Pd₈Ge [Cmmm] was studied in DFT (r2SCAN), where its formation energy equals -0.18 eV per atom. Within DFT (r2SCAN), ScTi2N3 [Immm] is found to have a volume of 10.0 Å³ per atom. Ir₂MoO₆ [P4₂/mnm] was studied in r2SCAN+U, where its bulk modulus equals 275 GPa. CoSc(BO₃)₂ [R3̄] (temperature: 300, mass of: Co, mass: 27.0) was studied in Boltzmann equation in the hybrid HSE06, with Co's mass set to 27, where its mean lattice thermal conductivity at 300 K by the Boltzmann equation in HSE06, with one element's mass changed equals 27.21 W/(m K), its lattice thermal conductivity in its best direction at 300 K by the Boltzmann equation in HSE06, with one element's mass changed equals 29.54 W/(m K), its lattice thermal conductivity in its worst direction at 300 K by the Boltzmann equation in HSE06, with one element's mass changed equals 22.56 W/(m K), its ratio of the best direction's lattice thermal conductivity to the worst's at 300 K by the Boltzmann equation in HSE06, with one element's mass changed equals 1.31, its mean lattice thermal conductivity with one isotope of each element at 300 K by the Boltzmann equation in HSE06, with one element's mass changed equals 27.40 W/(m K) and its mean width of the phonons, as a share of their frequency, at 300 K by the Boltzmann equation in HSE06, with one element's mass changed equals 0.70 %. Within hybrid DFT (HSE06), RbCuGeS₃ [P4cc] is found to have a calculated band gap of 2.94 eV. Within DFT (r2SCAN), Li₂Rh₂H₃(001) [Cmmm] is found to have a surface energy of 1.19 J/m². KSrSi₂O₆ [Fm3̄m] was studied in r2SCAN, from the Fermi surface, where its mean plasma frequency equals 2.61 eV. Within r2SCAN+U, LiFe2GaRh2O8 [P43212] is found to have a density of 5.92 g/cm³ and an energy above competing phases of 15 meV/atom. Within r2SCAN+rVV10, TlTaW₂Se₆ [P6̄2m] is found to have a formation energy of -0.67 eV per atom. Within HSE06 with spin-orbit coupling where it matters, averaged at 300 K, over all directions, β-LiRhO₂ is found to have a mean hole mass in HSE06 of 4.87 mₑ. Sr2AgInP2H2 [Pmna] was studied in DFT (r2SCAN), where its formation energy equals -0.67 eV per atom. Mg₂SiSe₄ [I4̄] was studied in hybrid DFT (HSE06), where its calculated band gap equals 3.24 eV. Within r2SCAN+U, LaCuO₃(021) [Cmme] is found to have a surface energy of 0.85 J/m². Within r2SCAN+U, GdTiTaO₆ [Pna2₁] is found to have a volume of 11.9 Å³ per atom. Within DFT (r2SCAN), Na₃Al₃Te₂O₁₂ [Ia3̄d] is found to have a volume of 11.3 Å³ per atom. Within DFT (r2SCAN), TiOsIrAl [F4̄3m] is found to have a bulk modulus of 261 GPa.